DFT results

We ran WC on L12 FePd3 (external pressure of 5 GPa) and found that its density of states within about 0.2 eV of the Fermi level is 0.722 states/eV per atom, its spin polarisation near the Fermi level is -43.80 % and its largest spin moment on one atom is 3.356 μB. In the lab, FePd3 (Cu3Au type, Pm-3m) at ambient pressure shows an ordered moment of 2.7 μB (for Fe).

We ran DFT (r2SCAN) on Sr2MgH6 in #164 (-1% [11-20] uniaxial strain) (remark: doubtful) and found that its hole mass (harmonic mean over directions) is 0.883 m_e.

We ran hybrid DFT (HSE06) on ZrNi4Zn2Ge in P4/mmm and found that its volume is 13.0 Å³/atom.

When Ru2Ge in P-62m is calculated with DFT (PBEsol) (remark: without LO-TO splitting), the highest zone-center phonon frequency is 331 cm-1.